Formula & Symmetry & Case & Method & Remark & Result \\
\hline
Ca$_{3}$SbBr$_{3}$ & Pm$\bar{3}$m & neutral point defect v$_{Br}$, 28-atom supercell, referenced to the pure elements & GGA-PBEsol & - & defect formation energy 4.19 eV \\
Pd$_{2}$Au$_{3}$In$_{8}$ & Cmmm & - & N12 & - & energy of formation -0.22 eV per atom \\
Ti$_{3}$Pd$_{5}$ & P4/mmm & - & GGA-PBEsol & - & density of states within about 0.4 eV of the Fermi level 0.771 states/eV per atom \\
LiZrRhSn & F$\bar{4}$3m & point defect Ni$_{Rh}$, substituted fraction x = 1/8 & r²SCAN & - & lattice constant a 6.431 Å; mean distance from the doped site to its 8 nearest neighbours 2.742 Å; change in volume per atom -0.519 % \\
LaNiGeN & P4/nmm & neutral point defect v$_{La}$, supercell size: 32 atoms & r²SCAN & - & density of states within about 0.4 eV of the Fermi level 0.413 states/eV per atom \\
Zr$_{5}$AgIn$_{3}$ & P6$_{3}$/mcm & neutral point defect In$_{Ag}$, supercell size: 36 atoms & r²SCAN & - & mean outward shift of the defect site's first shell of neighbours 0.015 Å; largest shift of a host atom 0.094 Å \\
Sc$_{2}$MoMn & P4mm & (110) slab, film thickness 6.4 Å & HISS & - & calculated band gap 0.00 eV \\
Ta$_{2}$Ru$_{5}$As & Pbam & (100) slab, film thickness 5.4 Å & HSE & - & density of states within about 0.2 eV of the Fermi level 0.566 states/eV per atom \\
HgZn$_{2}$SSe$_{2}$ & I$\bar{4}$m2 & (100) slab, film thickness 8.0 Å & N12-SX & - & calculated band gap 1.93 eV \\
ordered Sc$_{0.5}$Ga$_{0.25}$Al$_{0.25}$N & C2/m & - & MACE-MPA-0 (machine-learned potential) & - & energy of formation -1.26 eV per atom \\
La$_{4}$NS$_{3}$Cl$_{3}$ & P6$_{3}$mc & point defect As$_{N}$, substituted fraction x = 1/4 & PET-OMat-S (machine-learned potential) & - & substitution energy 3.48 eV \\
ordered Zr$_{0.5}$Ti$_{1.5}$Mn & P4/mmm & - & AM05 & - & density of states within about 0.4 eV of the Fermi level 1.233 states/eV per atom \\
La$_{14}$InSn & P4/mmm & neutral point defect v$_{La}$ (site 4 of 5), supercell size: 32 atoms & r²SCAN & - & density of states within about 0.4 eV of the Fermi level 1.375 states/eV per atom \\
hexagonal Pd$_{2}$Ge & P$\bar{6}$2m & - & SOGGA & - & density of states within about 0.4 eV of the Fermi level 0.236 states/eV per atom \\
La$_{3}$Cu$_{4}$AlIn$_{3}$ & R3m & - & PET-OMat-S (machine-learned potential) & - & bulk modulus 67 GPa \\
SrPb$_{3}$Cu$_{2}$O$_{4}$F$_{4}$ & Amm2 & - & HSE & doubtful: it includes the strain energy of another functional's geometry & energy of mixing from Sr2CuO2F2 and Pb2CuO2F2 in the I4/mmm structure -3.297 meV/atom \\
Au$_{2}$InGa$_{2}$ & P6$_{3}$/mmc & neutral point defect v$_{Au}$, 30-atom supercell, referenced to the pure elements & PET-OMAD-S (machine-learned potential) & - & defect formation energy 1.30 eV \\
Nb2W2S7Te & Cm & Bi substituting for Nb (6-fold site), 1 in 8 & r2SCAN+D3(BJ) & doubtful: the cells may differ in a second way, such as a distortion that only some of them made, so their differences needn't come from the stated change & density of states within about 0.4 eV of the Fermi level 0.346 states/eV per atom \\
TiIr2Ga & P4/mmm & Hf substituting for Ti, 1 in 8 & HSE & - & density of states within about 0.4 eV of the Fermi level 0.261 states/eV per atom \\
Cu11Al & P-62m & - & HSE & - & density of states within about 0.4 eV of the Fermi level 0.231 states/eV per atom \\
NaAg3S2 & Fd-3m & Au substituting for Ag, 1 in 12 & r²SCAN & - & substitution energy 0.10 eV \\
La2Rh4AlGe3 & P-4m2 & neutral Al-on-La antisite, 40-atom cell, from the pure elements & r²SCAN & - & defect formation energy 3.07 eV \\
CaCr$_{2}$HfO$_{6}$ & R3 & point defect Ni$_{Cr}$ (site 1 of 2), substituted fraction x = 1/8 & GGA-PBEsol & - & substitution energy 2.97 eV \\
Sr4RhPt & C2/c & (001) surface, 8.3 Å film & r²SCAN & - & surface energy 0.67 J/m² \\